DFT results

hydroxylated β-Ga2O3(010), with 5.8 terminal OH and 5.8 bridging OH per nm², band of the O-H stretch of hydrogen-bonded OH bonded to two Ga (the 2nd highest in wavenumber of 4 such; 2 modes per cell), 1.4 nm² cell by DFT (PBEsol) (remark: such values missed their lab check in r2SCAN+rVV10) -> harmonic wavenumber (intensity-weighted mean) 2756 cm-1
SiOCN (amorphous, 11 at% H, model formula Si40O40N18C10H14), reaction Si-C + HF → Si-F + H-C of one molecule with one Si-C bond, site selected as typical, Si–C distance 1.84 Å, first shell of 1 O and 3 C for the attacked Si, 2 H and 2 Si for the leaving C, Si–C–neighbor angles 105°, 109°, 114° by PBE0-D3(BJ) on r²SCAN+rVV10 geometries (remark: the same calculation in r2SCAN+rVV10 missed its lab check on reaction energies; the glass is a bond-switching model) -> reaction energy (from the free gas and the empty glass, negative if favourable) -0.56 eV
P substituting for Ni at the Σ3 (111)[1-10] symmetric tilt grain boundary in CsCl-type NiAl, 1.76 solute atoms per nm² by r²SCAN + Landauer transport (remark: this method missed its lab check on pure metals' clean boundaries; may not be converged) -> specific resistance added to the clean boundary's 0.313 fΩ m², specific resistance 1.01 fΩ m², mean electron reflection probability 52.2 %, Landauer conductance per area 0.5159 ×10¹⁵ S/m²
zinc-blende BP (F-43m), As on B's site, neutral, 1e20 defects/cm³ by PBEsol (partly with r²SCAN force constants) + T-matrix and Boltzmann transport (remark: the same calculation in r2SCAN missed its lab check; rough, as its electronic state depends on the k-points) -> lattice thermal conductivity at 200 K 205 W/(m K), lattice thermal conductivity at 400 K 111 W/(m K), lattice thermal conductivity at 600 K 82.4 W/(m K)
CuAu-I ordered InGaAs2, Ga-site Ir (IrGa), spin magnetic moments of 0 and 1 μB in charge states +2 and +1, respectively by HISS (remark: such barriers missed their lab check, and real ones can be far lower) -> Marcus capture barrier (electron capture at charge +2) 0.71 eV, classical capture barrier from the configuration-coordinate curves (hole capture at charge +1) 0.03 eV, Marcus capture barrier (hole capture at charge +1) 0.03 eV
hydroxyl-covered monoclinic HfO2(-111) with OH densities of 2.3 nm⁻² (terminal) and 2.3 nm⁻² (bridging), surface Hf atom (bonded to 6 O, and to O of the adsorbate; 1.9 Å below the adsorbate-free surface's top heavy atom) beside reacted SOCl2 (split into ClOS (on Hf and O) and Cl (on Hf)), coverage = 0.76/nm2 by r²SCAN ΔSCF on r²SCAN+rVV10 geometries (remark: its lab check passed, but had no case like this; its calibration, in a metal, may not carry over; other products may be lower; less sure for a transition metal in a compound) -> core-level Hf 4f7/2 binding energy (from the vacuum level of the adsorbate-free surface, calibrated to one measured line) 21.48 eV
gaseous RhH(PF3)4⁻, doublet, anion of: hydridotetrakis(trifluorophosphine)rhodium by ωB97X-D3(BJ) -> Rh-H distance 1.639 Å, shortest Rh-P distance (center to ligand) 2.164 Å, longest Rh-P distance (center to ligand) 2.488 Å, smallest H-Rh-P angle 84 degrees, largest H-Rh-P angle 179 degrees, smallest P-Rh-P angle 95 degrees
bare Mo(110) slab, C atom (in CH3; bonded to 3 H, and to 3 Mo of the surface) of the adsorbed product of the step GaMe3 → GaMe2* + Me*, coverage = 0.89/nm2 by r²SCAN ΔSCF on r²SCAN+rVV10 geometries (remark: not checked against measurements; the product may have lower forms) -> core-level C 1s binding-energy shift (relative to C bonded to 3 H and Ga in gaseous GaMe3, after adding the adsorbate-free surface's work function) -0.74 eV, initial-state part of the C 1s shift (relative to C bonded to 3 H and Ga in gaseous GaMe3, after adding the adsorbate-free surface's work function) 2.31 eV, final-state (screening) part of the C 1s shift (relative to C bonded to 3 H and Ga in gaseous GaMe3, after adding the adsorbate-free surface's work function) -3.05 eV
bare (100)-oriented silicon surface with asymmetric dimers in a primitive (2×2) pattern, C atom (bonded to 2 C and O) of intact adsorbed acetylacetone (enol), coverage = 0.85/nm2 by r²SCAN ΔSCF on r²SCAN+rVV10 geometries (remark: not checked against measurements; at best metastable, as a reacted form is lower; less sure, as electrons probably drifted into a level that the hole pulls down) -> core-level C 1s binding-energy shift (relative to C bonded to O and 2 C in gaseous Hacac, 1.25, 1.43 and 1.50 Å from its heavy neighbours) -1.84 eV, final-state (screening) part of the C 1s shift (relative to C bonded to O and 2 C in gaseous Hacac, 1.25, 1.43 and 1.50 Å from its heavy neighbours) -2.05 eV
clean (100) surface of TiN, reaction C6H18NSi2* + H2 → SiMe3(NHSiMe3) + H* at a full inhibitor layer of hexamethyldisilazane (bound by SiMe3(NHSiMe3) → Si2C6H18N* + ½ H2; 1.7 per nm²), 1.78 nm² supercell by r²SCAN+rVV10 -> Bader charge of the reacting N atom at the transition state -2.12 e
fluorite-type CoSi2 (Fm-3m), S on Si's site by RPBE (remark: not checked against measurements) -> isotropic principal value of the elastic dipole (positive if it expands the crystal) 0.6 eV
a-InGaZnO (In:Ga:Zn = 1:3:6), O atom (bonded to 1 Ga and 3 Zn; 2.75 Å from the defect) at interstitial H (charge -1; as a hydroxyl; nearest metals Ga at 2.4 Å, Zn at 2.5 Å, Zn at 2.6 Å, Zn at 2.7 Å and Ga at 2.9 Å) by LAK on r²SCAN geometries (remark: such values missed their lab check; a learned potential made the glass; metals trap two of the electrons, and in HSE06 such forms are almost never as stable as charge +1; includes a lasting rearrangement of the glass) -> quadrupole coupling C_Q of ¹⁷O -3.05 MHz
amorphous In-Ga-Zn oxide (In:Ga:Zn = 3:1:2), O atom (neighbours Zn at 1.92 Å (which has 4 O), Zn at 2.07 Å (5 O), In at 2.15 Å (5 O), In at 2.24 Å (6 O); 2.36 Å from the defect) with the most spin in its sphere at interstitial H (charge 0; as H on metal; nearest metals Zn at 1.7 Å, In at 1.9 Å, In at 2.8 Å, Zn at 2.9 Å and Zn at 3.0 Å) by HSE06 on r²SCAN geometries (remark: a learned potential made the glass; the structure isn't a minimum in HSE06; this form is never the stable one in HSE06) -> isotropic ¹⁷O hyperfine coupling -13.1 MHz, principal ¹⁷O hyperfine value (smallest in size) 22.7 MHz, principal ¹⁷O hyperfine value (middle in size) 23.4 MHz, principal ¹⁷O hyperfine value (largest in size) -85.4 MHz
gas-phase reaction BH2(iPr) → BH + C3H8 by ωB97M(2)//PBE0-D3(BJ) (remark: not checked against measurements) -> reaction enthalpy at 298 K 352.9 kJ/mol
hydrogen interstitial near the heterointerface of an amorphous Al2O3 film on amorphous InGa3Zn2O8, 1.9 Å inside a-Al2O3 from interface 1, coordinated by 1 O (q = +1) or 1 Ga (q = -1) by TASK (remark: one site in one model; one charge is only metastable; the H stays a proton, with its electrons on the stack's own atoms; the same calculation in HSE06 missed its lab check) -> transition level above valence band of amorphous InGa3Zn2O8 (+1/0) 3.21 eV
the gas-phase oxidative addition Rh(acac)(CO) + CH3CH2I → Rh(C2H5)(acac)I(CO), acac: acetylacetonate by transition-state theory with Eckart tunneling on ωB97M-V//ωB97X-D3(BJ) (remark: this method missed its lab check on rates; overstated, as the saddle lies below the reactants; may be far slower at low pressure; backside and radical paths weren't searched) -> log10 of the reaction probability per collision (100 °C, high-pressure limit) -2.5, log10 of the reaction probability per collision (200 °C, high-pressure limit) -3.3, log10 of the reaction probability per collision (300 °C, high-pressure limit) -3.8, log10 of the reaction probability per collision (400 °C, high-pressure limit) -4.1
gaseous WF3, name: tungsten trifluoride by r²SCAN-D4//ωB97X-D3(BJ) (remark: not checked against measurements; a ground state's spin is unsure) -> vertical ionization energy 8.92 eV, vertical electron affinity 1.10 eV, adiabatic electron affinity 1.11 eV
polar o-Hf0.5Zr0.5O2 with 3.12% of the cations replaced by Ti, σ = 0, Zr16Hf15TiO64 SQS (one configuration), homogeneous P reversal through Pbcm, O anions traversing the metal planes by DFT (r2SCAN) (remark: not checked against measurements) -> switching barrier 153.8 meV per formula unit, energy of the reversed state relative to the start, with the dopants left in place 0.2 meV per formula unit, spontaneous polarization (half the charge switched along c) 69.4 μC/cm²
anion dissociation (SnClBr3⁻ → SnBr3 + Cl⁻, gas phase) by ωB97M-V//ωB97X-D3(BJ) (remark: not checked against measurements) -> dissociation energy at 0 K 2.46 eV
reaction FeS2(g) → FeS(g) + S(g) by PBE0-D3(BJ)//ωB97X-D3(BJ) (remark: not checked against measurements; a ground state's spin is unsure) -> bond dissociation energy at 0 K 2.87 eV
amorphous In-Zn oxide (In:Zn = 1:5), O atom (bonded to 1 In and 3 Zn; 3.25 Å from the defect) at an O vacancy holding one H (charge +1; as H on metal; the missing O was bonded to 4 Zn; nearest metals Zn at 2.0 Å, Zn at 2.1 Å, Zn at 2.2 Å, Zn at 2.6 Å and Zn at 3.6 Å) by DFT (r2SCAN) (remark: such values missed their lab check; a learned potential made the glass; includes a lasting rearrangement of the glass) -> quadrupole coupling C_Q of ¹⁷O 3.28 MHz, field-gradient asymmetry η 0.49
WSi2 (I4/mmm), randomly placed B atoms on Si sites, 3.2 per 100 lattice sites, or 5% of the Si sites by DFT (PBEsol) -> shortest distance from B to the nearest B 2.69 Å, shortest distance from B to the nearest W 2.47 Å, shortest distance from B to the nearest Si 2.41 Å, shortest distance from W to the nearest W 3.10 Å, shortest distance from W to the nearest Si 2.52 Å, shortest distance from Si to the nearest Si 2.54 Å
reaction (MeCp)* + O* → cyclo[C(CH2)CHCHCHCH]* + OH* on Pt(111) by RPBE//rev-vdW-DF2 (remark: not checked against measurements) -> reaction energy (each species adsorbed separately) -0.22 eV
reaction Ru(acac)2(CO)2(g) + 2 SiH4(g) → Ru(s) + 2 SiH3OC(CH3)(CHC(CH3)(O))(g) + 1/2 C2H4(g) + CO2(g), acac: acetylacetonate by ωB97M-V with measured sublimation enthalpies (remark: this method missed its lab check) -> reaction enthalpy at 298 K -1.47 eV
bare a-InGaZnO4 surface, N atom (bonded to 2 C and Zr, and to Zn of the surface) of intact adsorbed Zr(NMe2)4, coverage = 0.86/nm2 by HSE06 ΔSCF on r²SCAN+rVV10 geometries (remark: its lab check passed, but had no case like this; one small patch, and a learned potential made the glass; partly dissociated, with a bond stretched by over 18%) -> core-level N 1s binding energy (from the vacuum level of the adsorbate-free surface, calibrated to one measured line) 404.46 eV
gaseous WH2Cl3, name: trichlorodihydridotungsten by binary-encounter-Bethe (BEB) theory on Hartree-Fock orbitals with an ωB97M-V threshold (remark: not checked against measurements; Hartree-Fock's electronic state may differ from DFT's; a structure keeps a stray imaginary mode) -> total electron-impact ionization cross section at 10 eV 0.118 Å², total electron-impact ionization cross section at 12 eV 0.355 Å², total electron-impact ionization cross section at 15 eV 1.42 Å², total electron-impact ionization cross section at 20 eV 5.00 Å², total electron-impact ionization cross section at 30 eV 9.69 Å², total electron-impact ionization cross section at 50 eV 13.4 Å²
methylated a-SiO2 slab modeling SiOCH, bearing 2.8 Si-CH3 groups and 1.4 OH groups per nm², reaction O-H* + Ru(acac)2(CO)2 → O-Ru(acac)(CO)2* + Hacac (Ru(acac)2(CO)2 = bis(acetylacetonato)dicarbonylruthenium), 1.45 nm² supercell by r²SCAN+rVV10 (remark: one patch of a glass that a learned potential made; the slab may have a lower form) -> length of the new Ru-O bond in the product 1.99 Å
protolytic equilibrium [RuF(OH)3(H2O)2] ⇌ [RuF(OH)4(H2O)]⁻ + H⁺ in aqueous medium by r²SCAN-D4/SMD//B3LYP-D4 with no outer waters and a literature proton hydration energy (remark: the same calculation in ωB97M-V/SMD missed its lab check; the method's mean absolute error on like measurements is 4.0 log units) -> pKa at 25 °C 6.8
monoclinic hafnium zirconate (Pc, monoclinic), In hopping between interstitial positions, an ordered alloy, path: the lowest for long-range travel along one line, charge +3 by DFT (PBEsol) (remark: depends on the cell's size; a rival form or path lies close; not checked against measurements) -> lowest principal value of the saddle's elastic dipole less the ground state's orientation average (positive if it expands the crystal) -11.1 eV, middle principal value of the saddle's elastic dipole less the ground state's orientation average (positive if it expands the crystal) 1.7 eV, highest principal value of the saddle's elastic dipole less the ground state's orientation average (positive if it expands the crystal) 12.6 eV
an adlayer of CH3 on Ir(211), 1.09 nm² cell by optB88-vdW//rev-vdW-DF2 (remark: the surface itself rearranges; at best metastable in rev-vdW-DF2; a forced packing, past saturation) -> mean adsorption energy per adsorbate (negative if bound) (13.7 per nm²) -1.42 eV
two-atom system of uncharged Li and Si in free space, state: lowest found, energy reference: free atoms by scalar-relativistic Hartree-Fock (remark: not checked against measurements) -> interaction energy (1.2 Å apart) 9.672 eV, interaction energy (1.3 Å apart) 7.309 eV, interaction energy (1.4 Å apart) 5.163 eV, interaction energy (1.5 Å apart) 3.370 eV, interaction energy (1.6 Å apart) 1.978 eV, interaction energy (1.8 Å apart) 0.153 eV
gaseous SnCl3(OCH2CF3)⁻, doublet, anion of: trichloro(2,2,2-trifluoroethoxo)tin by ωB97X-D3(BJ) -> shortest Sn-Cl distance (center to ligand) 2.401 Å, longest Sn-Cl distance (center to ligand) 2.504 Å, Sn-O distance 1.996 Å, smallest Cl-Sn-Cl angle 102 degrees, largest Cl-Sn-Cl angle 151 degrees, smallest Cl-Sn-O angle 93 degrees